formula	system	method	mean Ti–O_carboxyl distance [Å]	average titanium–oxo bond length [Å]	average titanium–water bond length [Å]	number of H-bonds donated to outer-shell waters	H-bond count with outer waters (solute as acceptor)
aqueous species TiO(C$_6$H$_5$NO$_2$)(H$_2$O)$_4$²⁺	octahedral, singlet, ligand bound by 1 carboxyl O, protonated at ring N; ligand, in any protonation state: picolinate	B3LYP-D4/C-PCM with 12 explicit outer waters	1.991	1.645	2.176	8	4